First-principles data

At the optB86b-vdW on r²SCAN geometries level, Be on W's site in W (Pm-3n) (the lowest of the inequivalent sites) (remark: not checked against measurements) shows a dissolution energy of Be, referenced to bulk Be of 0.99 eV.
According to r²SCAN, a Zn atom (bonded to 5 O; to 6 O without the defect; 2.72 Å from the defect) at an O vacancy (charge 0; the missing O was bonded to 2 In and 2 Zn; nearest metals In at 1.6 Å, In at 1.9 Å, Zn at 2.3 Å, Zn at 2.7 Å and Zn at 2.9 Å) in a-InGaZnO (In:Ga:Zn = 5:1:6) (remark: not checked against measurements; a learned potential made the glass; with the core hole its sign may differ) has a Zn 1s BE shift (initial state only) vs. mean Zn BE of the defect-free film of 0.02 eV and an initial-state Zn 1s core-level binding energy shift relative to the same atom in the defect-free structure of 0.27 eV.
According to rev-vdW-DF2, the band of the symmetric Ga-O stretch of OH bonded to Ga and W (mixed with the bend of OH bonded to Ga and W; one mode per cell) at the reacting site after the step O-WF5* + H2O → O-WF4(OH)* + HF (earlier: WF6 binds at O-H and loses F as HF) on amorphous InGaZnO$_4$ slab bearing 6.9 OH per square nanometer of surface (in-plane cell area of 1.2 nm²) (remark: such values missed their lab check in r2SCAN+rVV10; one small patch, and a learned potential made the glass; the product may have lower forms) has an ω$_{harm}$ of 595 cm-1.
At the r²SCAN+rVV10 level, a C atom (bonded to 2 H, C and Al, and to Hf of the surface) of intact adsorbed AlEt3 on am-HfO$_2$ with a surface F concentration of 6.7 at./nm² (adsorbed at a surface density of 0.84 × 10¹⁴ per cm²) (remark: one small patch, and a learned potential made the glass; the surface is metastable, as it has a lower form) shows a C–H bond length of 1.10 Å, a length of the C–C bond of 1.54 Å, a C–Al bond length of 2.05 Å, an adsorbate–surface C–Hf bond length of 2.68 Å and a perpendicular height above the outermost heavy atom of the adsorbate-free substrate of -1.2 Å.
According to optB88-vdW//rev-vdW-DF2, CH$_3$C(O)CHCCH$_2$ adsorbed on Si-terminated IrSi(011) (axes b < a < c) precovered with 15.3 Si per nm² (in-plane cell area 1.57 nm²) (remark: the same calculation in rev-vdW-DF2 missed its lab check on clean surfaces; the surface itself rearranges; the layer is metastable) has an adsorption energy E$_{ads}$ (negative = bound) of -3.43 eV and a change in adsorbate binding energy from the clean surface (positive = weakened, negative = strengthened) of -0.58 eV.
According to r²SCAN+rVV10, monoclinic (P21/c) ZrO$_2$ with Sc on 3.12% of cation sites and H on 1.56% of anion sites (zero pressure, one Zr$_{31}$ScO$_{63}$H SQS) has an effective coordination number of H of 2.9 and a mean bond length of hydrogen atoms of 2.148 Å.
At the G0W0@ωB97X-D3(BJ)//ωB97X-D3(BJ) level, gaseous ZrCl3(OtBu) (name: (tert-butoxo)trichlorozirconium) (remark: not checked against measurements) shows a binding energy of the occupied level numbered 1 from the HOMO, degenerate sets counted once of 11.2 eV, a binding energy of the occupied level numbered 2 from the HOMO, degenerate sets counted once of 11.5 eV, a binding energy of the occupied level numbered 3 from the HOMO, degenerate sets counted once of 11.9 eV, a binding energy of the occupied level numbered 4 from the HOMO, degenerate sets counted once of 12.1 eV, a binding energy of the occupied level numbered 5 from the HOMO, degenerate sets counted once of 12.5 eV and a binding energy of the occupied level numbered 6 from the HOMO, degenerate sets counted once of 12.9 eV.
According to r²SCAN+rVV10, the reaction O-H* + (O)2AlEt* → (O)3Al* + C2H6 (later ligand exchange; following O-H* + AlEt3 → O-AlEt2* + C2H6 and then O-H* + O-AlEt2* → (O)2AlEt* + C2H6; the grafted Al is bonded to two O and one OH of the surface) on hydroxyl-terminated α-Al$_2$O$_3$(0001), 15.3 bridging OH per nm² (A = 1.37 nm² per surface cell) has a Bader charge of the reacting O atom at the transition state of -1.58 e, a Bader charge of the reacting H atom at the transition state of 0.45 e, a Bader charge of the reacting Al atom at the transition state of 2.55 e and a Bader charge of the reacting C atom at the transition state of -0.56 e.